Calculated properties

Calculations on a Zn atom (bonded to 4 O; 2.94 Å from the defect) at an O vacancy holding two H (charge +2; as one H on metal and a hydroxyl; the missing O was bonded to 1 Ga and 3 Zn; nearest metals Ga at 1.8 Å, Zn at 2.1 Å, Zn at 2.3 Å, Zn at 2.8 Å and Zn at 3.3 Å) in a-InGaZnO (In:Ga:Zn = 1:3:6) with LAK on r²SCAN geometries (remark: such values missed their lab check; a learned potential made the glass; the structure isn't a minimum in HSE06) yield an electric quadrupole interaction constant C_Q(⁶⁷Zn) of -33.4 MHz.
With LAK on r²SCAN geometries, we obtain for a Zn atom (bonded to 4 O; 2.29 Å from the defect) at an O vacancy (charge +2; the missing O was bonded to 1 Ga and 3 Zn; nearest metals Ga at 2.1 Å, Zn at 2.2 Å, Zn at 2.3 Å, Zn at 2.7 Å and Zn at 3.2 Å) in a-InGaZnO (In:Ga:Zn = 2:1:2) (remark: such values missed their lab check; a learned potential made the glass; includes a lasting rearrangement of the glass) an electric quadrupole interaction constant C_Q(⁶⁷Zn) of 16.1 MHz.
With r2SCAN meta-GGA, we obtain for a Zn atom (bonded to 4 O; 3.27 Å from the defect) at interstitial H (charge -1; as H on metal; nearest metals Zn at 1.6 Å, Ga at 2.6 Å, Zn at 2.6 Å, Zn at 3.0 Å and Ga at 3.1 Å) in non-crystalline Ga-Zn oxide of metal composition Ga:Zn = 1:1 (remark: such values missed their lab check; a learned potential made the glass; usually not the lowest form at this charge) an electric quadrupole interaction constant C_Q(⁶⁷Zn) of 20.6 MHz and a η (EFG) of 0.27.
Calculations on a Zn atom (bonded to 4 O; 2.82 Å from the defect) at an O vacancy (charge +2; the missing O was bonded to 1 In, 1 Ga and 1 Zn; nearest metals In at 2.6 Å, Zn at 2.7 Å, Zn at 2.8 Å, Ga at 2.9 Å and In at 3.1 Å) in a-InGaZnO4 cooled at a rate of 270 × 10¹² K/s with r2SCAN meta-GGA (remark: such values missed their lab check; a learned potential made the glass; includes a lasting rearrangement of the glass) yield an electric quadrupole interaction constant C_Q(⁶⁷Zn) of 27.9 MHz and a η (EFG) of 0.17.
Calculations on a Zn atom (bonded to 4 O; 3.70 Å from the defect) at an O vacancy (charge 0; the missing O was bonded to 4 Zn; nearest metals Zn at 1.5 Å, Zn at 1.8 Å, Zn at 1.9 Å, Zn at 3.2 Å and Zn at 3.3 Å) in a-InGaZnO (In:Ga:Zn = 1:1:4) with HSE06 on r²SCAN geometries (remark: such values missed their lab check; a learned potential made the glass; the sign means little, as η is near 1) yield an electric quadrupole interaction constant C_Q(⁶⁷Zn) of -14.2 MHz.
Calculations on a Zn atom (bonded to 5 O; 3.71 Å from the defect) at interstitial H (charge -1; as a hydroxyl; nearest metals In at 2.5 Å, In at 2.6 Å, In at 2.6 Å, Ga at 2.9 Å and In at 3.0 Å) in a-InGaZnO (In:Ga:Zn = 1:2:1) with LAK on r²SCAN geometries (remark: such values missed their lab check; a learned potential made the glass; it may ionize in a larger cell; metals trap two of the electrons, and in HSE06 such forms are almost never as stable as charge +1; includes a lasting rearrangement of the glass) yield an electric quadrupole interaction constant C_Q(⁶⁷Zn) of -12.9 MHz.
With HSE06 on r²SCAN geometries, we obtain for a Zn atom (bonded to 4 O at 1.96 to 1.99 Å) (the lower in coupling of 2 such) in non-crystalline In-Zn oxide of metal composition In:Zn = 1:2 (pristine structure from quench run 1) (remark: such values missed their lab check; a learned potential made the glass; the sign means little, as η is near 1) an electric quadrupole interaction constant C_Q(⁶⁷Zn) of -13.5 MHz.
With r2SCAN meta-GGA, we obtain for a Zn atom (bonded to 3 O and 2 H; to 4 O without the defect; 1.79 Å from the defect) at an O vacancy holding two H (charge 0; as two H on metals; the missing O was bonded to 2 Ga and 2 Zn; nearest metals Zn at 1.8 Å, Ga at 2.0 Å, Ga at 2.1 Å, Zn at 2.3 Å and Ga at 3.3 Å) in non-crystalline Ga-Zn oxide of metal composition Ga:Zn = 5:1 (remark: such values missed their lab check; a learned potential made the glass) an electric quadrupole interaction constant C_Q(⁶⁷Zn) of 30.7 MHz and a η (EFG) of 0.76.
With HSE06 on r²SCAN geometries, we obtain for a Zn atom (bonded to 4 O; 3.80 Å from the defect) at interstitial H (charge +1; as a hydroxyl; nearest metals Zn at 2.5 Å, Zn at 2.5 Å, Zn at 2.6 Å, Zn at 2.6 Å and Zn at 2.6 Å) in non-crystalline In-Zn oxide of metal composition In:Zn = 1:3 (remark: such values missed their lab check; a learned potential made the glass; includes a lasting rearrangement of the glass) an electric quadrupole interaction constant C_Q(⁶⁷Zn) of -10.3 MHz.
With HSE06 on r²SCAN geometries, we obtain for a Zn atom (bonded to 3 O; to 4 O without the defect; 2.19 Å from the defect) at an O vacancy (charge 0; the missing O was bonded to 1 In and 2 Zn; nearest metals In at 1.8 Å, Zn at 1.8 Å, Zn at 2.2 Å, Zn at 2.8 Å and In at 3.4 Å) in a-InGaZnO (In:Ga:Zn = 1:1:2) (remark: such values missed their lab check; a learned potential made the glass) an electric quadrupole interaction constant C_Q(⁶⁷Zn) of 21.9 MHz.
Calculations on a Zn atom (bonded to 4 O; 3.35 Å from the defect) at interstitial H (charge -1; as H on metal; nearest metals In at 1.7 Å, In at 2.4 Å, In at 3.1 Å, Zn at 3.3 Å and Zn at 3.6 Å) in a-InGaZnO (In:Ga:Zn = 4:2:3) with r2SCAN meta-GGA (remark: such values missed their lab check; a learned potential made the glass; usually not the lowest form at this charge) yield an electric quadrupole interaction constant C_Q(⁶⁷Zn) of 22.4 MHz and a η (EFG) of 0.45.
Calculations on a Zn atom (bonded to 4 O; 2.46 Å from the defect) at interstitial H (charge -1; as a hydroxyl; nearest metals Zn at 2.4 Å, Zn at 2.5 Å, In at 2.6 Å, In at 2.6 Å and In at 2.7 Å) in a-InGaZnO (In:Ga:Zn = 2:1:3) with LAK on r²SCAN geometries (remark: such values missed their lab check; a learned potential made the glass; metals trap two of the electrons, and in HSE06 such forms are almost never as stable as charge +1; includes a lasting rearrangement of the glass; the sign means little, as η is near 1) yield an electric quadrupole interaction constant C_Q(⁶⁷Zn) of 16.7 MHz.
Calculations on a Zn atom (bonded to 4 O; 3.77 Å from the defect) at interstitial H (charge -1; as H on metal; nearest metals Zn at 1.6 Å, Zn at 1.7 Å, In at 3.0 Å, Zn at 3.3 Å and In at 3.4 Å) in amorphous In-Zn oxide (In:Zn = 2:1) with HSE06 on r²SCAN geometries (remark: such values missed their lab check; a learned potential made the glass; usually not the lowest form at this charge) yield an electric quadrupole interaction constant C_Q(⁶⁷Zn) of 18.6 MHz.
Calculations on a Zn atom (bonded to 4 O; 3.90 Å from the defect) at interstitial H (charge -1; as H on metal; nearest metals In at 1.9 Å, Zn at 2.0 Å, In at 2.0 Å, Ga at 3.2 Å and In at 3.5 Å) in a-InGaZnO (In:Ga:Zn = 4:1:1) with LAK on r²SCAN geometries (remark: such values missed their lab check; a learned potential made the glass; usually not the lowest form at this charge) yield an electric quadrupole interaction constant C_Q(⁶⁷Zn) of 48.2 MHz.
With LAK on r²SCAN geometries, we obtain for a Zn atom (bonded to 4 O; 2.52 Å from the defect) at interstitial H (charge -1; as a hydroxyl; nearest metals Ga at 2.4 Å, Zn at 2.5 Å, Zn at 2.5 Å, Zn at 2.6 Å and Zn at 3.0 Å) in non-crystalline Ga-Zn oxide of metal composition Ga:Zn = 1:2 (remark: such values missed their lab check; a learned potential made the glass; it may ionize in a larger cell; metals trap two of the electrons, and in HSE06 such forms are almost never as stable as charge +1) an electric quadrupole interaction constant C_Q(⁶⁷Zn) of -15.6 MHz.
With r2SCAN meta-GGA, we obtain for a Zn atom (bonded to 4 O at 1.97 to 2.06 Å) in amorphous In-Ga-Zn oxide (In:Ga:Zn = 5:1:6) (defect-free, quenched sample 1) (remark: such values missed their lab check; a learned potential made the glass) an electric quadrupole interaction constant C_Q(⁶⁷Zn) of 32.3 MHz and a η (EFG) of 0.43.